Within AM05, neutral hydrogen in an interstitial position (Hᵢ) in Na₃HfF₈ (#63) (24-atom cell) is found to have a total spin moment per cell of 1 Bohr magnetons and a highest spin moment of any atom of 0.447 Bohr magnetons.
Within DFT (PBE), a gallium substitutional on zinc (GaZn) in ordered Hg₀.₅Zn₀.₅Te (#156) (11.1% Ga) (remark: doubtful) is found to have a total spin moment per cell of 0.244 Bohr magnetons and a highest spin moment of any atom of 0.049 Bohr magnetons.
Within DFT (PBEsol), N substituting for O (site 2 of 9) in La5LuO9 (Cm) (11.1% N) is found to have a total spin moment per cell of 1 Bohr magnetons.
An aluminum substitutional on silicon (AlSi) (site 2 of 2) in SiO₂ (#4) (1 in 12) was studied in DFT (PBEsol), where its total spin moment per cell equals 1.001 Bohr magnetons and its highest spin moment of any atom equals 0.141 Bohr magnetons.
Within DFT (PBEsol), the neutral yttrium vacancy (VY) in LaYO₃ (#156) (30-atom cell) is found to have a total spin moment per cell of 3 Bohr magnetons and a highest spin moment of any atom of 0.358 Bohr magnetons.
Pb substituting for Li (site 1 of 2) in NaAg3Li4S4 (P-43m) (12.5% Pb) was studied in DFT (PBEsol) (remark: doubtful), where its total spin moment per cell equals 0.003 Bohr magnetons and its highest spin moment of any atom equals 0.000 Bohr magnetons.
The neutral aluminum vacancy (VAl) in ordered Sc₀.₇₅Al₀.₂₅N (#12) (32-atom cell) was studied in WC (remark: doubtful: the moment doesn't fit the electron count, so bands are partly filled on this k-mesh), where its total spin moment per cell equals 1.348 Bohr magnetons and its highest spin moment of any atom equals 0.169 Bohr magnetons.
A neutral indium antisite on the phosphorus site (InP) in InAlPAs (#160) (28-atom cell) was studied in rSCAN, where its total spin moment per cell equals 2 Bohr magnetons and its highest spin moment of any atom equals 0.316 Bohr magnetons.
N substituting for O (next to 1 Ga and 3 In) in InGaZnO4 (R3m) (1 in 16) was studied in DFT (PBEsol), where its total spin moment per cell equals 1 Bohr magnetons and its highest spin moment of any atom equals 0.482 Bohr magnetons.
The neutral niobium vacancy (VNb) in perovskite-type RbNbO₃ (#38) (30-atom cell) was studied in WC, where its total spin moment per cell equals 1 Bohr magnetons and its highest spin moment of any atom equals 0.346 Bohr magnetons.
La substituting for Ca (8-fold site) in Ca2SrMgSi2 (P21/c) (1 in 8) was studied in DFT (PBE) (remark: doubtful), where its total spin moment per cell equals 0.340 Bohr magnetons and its highest spin moment of any atom equals 0.027 Bohr magnetons.
Within DFT (PBEsol), an antimony substitutional on zinc (SbZn) (site 1 of 4) in MgBeZn₄Se₆ (#156) (1 in 12) is found to have a total spin moment per cell of 1 Bohr magnetons and a highest spin moment of any atom of 0.238 Bohr magnetons.
Within PBEsol+D3, Ge substituting for As in CaMgAsI (Pmm2) (1 in 8) is found to have a total spin moment per cell of 1 Bohr magnetons and a highest spin moment of any atom of 0.513 Bohr magnetons.
A neutral Li interstitial in perovskite KMgF3 (Pm-3m) (40-atom cell) was studied in B3LYP (remark: doubtful), where its total spin moment per cell equals 0.484 Bohr magnetons and its highest spin moment of any atom equals 0.007 Bohr magnetons.
The neutral indium vacancy (VIn) in Sc₅In₂N₇ (#12) (28-atom cell) was studied in TPSS (remark: doubtful), where its total spin moment per cell equals 0.275 Bohr magnetons and its highest spin moment of any atom equals 0.097 Bohr magnetons.
Within DFT (r2SCAN), a mercury substitutional on aluminum (HgAl) (site 1 of 4) in GaAl₂Sb₃ (#156) (6.25% Hg) (remark: doubtful: the moment doesn't fit the electron count, so bands are partly filled on this k-mesh) is found to have a total spin moment per cell of 0.556 Bohr magnetons and a highest spin moment of any atom of 0.065 Bohr magnetons.
Within DFT (LDA), neutral lithium in an interstitial position (Liᵢ) in CuAlTi₂O₆ (#146) (40-atom cell) is found to have a total spin moment per cell of 0.946 Bohr magnetons and a highest spin moment of any atom of 0.187 Bohr magnetons.
A gallium substitutional on tin (GaSn) (site 2 of 2) in ordered Sn₀.₇₅Ge₀.₂₅O₂ (#71) (1 in 6) was studied in HSE06+D3(BJ) (remark: doubtful), where its total spin moment per cell equals 0.989 Bohr magnetons.
N substituting for O (site 4 of 4) in Bi2TiWO8 (C2) (6.25% N) was studied in DFT (PBE), where its total spin moment per cell equals 1 Bohr magnetons.
Within DFT (LDA), a neutral Mg vacancy (site 2 of 2) in MgZn2O3 (P3m1) (36-atom cell) (remark: doubtful: the moment doesn't fit the electron count, so bands are partly filled on this k-mesh) is found to have a total spin moment per cell of 1.832 Bohr magnetons and a highest spin moment of any atom of 0.363 Bohr magnetons.
Within revPBE, the neutral aluminum vacancy (VAl) (4-fold site) in sillimanite (Al₂SiO₅) (32-atom cell) is found to have a total spin moment per cell of 3 Bohr magnetons and a highest spin moment of any atom of 0.787 Bohr magnetons.
The neutral gallium vacancy (VGa) in ordered Sc₀.₅Ga₀.₅N (#156) (36-atom cell) was studied in AM05, where its total spin moment per cell equals 3 Bohr magnetons and its highest spin moment of any atom equals 0.666 Bohr magnetons.
Within DFT (PBE), the neutral silicon vacancy (VSi) (site 1 of 4) in GeSi₂N₄ (#6) (28-atom cell) (remark: doubtful) is found to have a total spin moment per cell of 3.982 Bohr magnetons and a highest spin moment of any atom of 0.626 Bohr magnetons.
An arsenic substitutional on tellurium (AsTe) in Zn₄SSe₂Te (#25) (1 in 4) was studied in DFT (PBE) (remark: doubtful), where its total spin moment per cell equals 0.081 Bohr magnetons and its highest spin moment of any atom equals 0.011 Bohr magnetons.